Simulation summary

Compound	Symmetry	Theory	Energy separation between the highest and second-highest valence bands at the VBM k-point [eV]	Smallest splitting between the lowest and next conduction bands near the conduction band minimum [eV]	Minimum VB1–VB2 splitting over states near the VBM [eV]	abs(Ec↑ − Ec↓) [eV]	Splitting between the spin-up and spin-down valence band maxima [eV]
lead-zinc melilite (Pb2ZnSi2O7)	-	r2SCAN	0.50	1.43	0.11	0.00	0.00
HgCd2F6	P-3m1, #164	r2SCAN+rVV10	0.00	2.48	0.00	0.00	0.00
PbInF7	P2_1/c, #14	r2SCAN+rVV10	0.03	0.49	0.00	0.00	0.00